HfSi₄C₅ in I4̄ was studied in GFN1-xTB (tight binding) (remark: doubtful), where its direction-averaged hole mass mh (harmonic mean) equals 5.906 m₀.

Within DFT-PBEsol, Hg₂ZnS₂Se in I4̄m2 is found to have a formation energy from the elements of -0.4 eV per atom.

Within DFT-PBEsol, Nb2AsP in Pc (+3% biaxial strain in the (001) plane) is found to have a distance from As to its farthest first-shell neighbor of 2.686 Å and a lattice strain Δd/d0 of the (001) planes of -2.662 %.

LaTiO₂S in P4/mmm (P = 12 GPa) was studied in DFT-PBE, where its V/N equals 14 Å³ per atom.